Simulation summary

[HSE06+D3] RTA (RbTiO5As): computed E_gap = 4.96 eV
[LC-ωPBE] alpha-Al2O3 (space group R-3c), on the r2SCAN structure: computed E_gap = 13.92 eV [experimental value: band gap = 9.1 eV (corundum, 300 K, normal-incidence specular reflectance)]
[HSE06+D3] jadarite LiNaHSiB3O8: computed E_gap = 7.31 eV
[r²SCAN0] crocoite (CrPbO4): computed E_gap = 3.93 eV [experimental value: band gap = 2.3 eV]